DFT results

Q: What does r2SCAN+rVV10 give for In6SnBr8 in R-3?
A: The mean Bader basin volume (In) is 31.2 Å³, the mean Bader basin volume (Sn) is 22.2 Å³ and the mean Bader basin volume (Br) is 37.4 Å³.

Q: What does DFT-r2SCAN give for Ca12MgZn6 in Im-3?
A: The mean Bader basin volume (Ca) is 19.9 Å³, the mean Bader basin volume (Mg) is 85.4 Å³ and the mean Bader basin volume (Zn) is 45.3 Å³.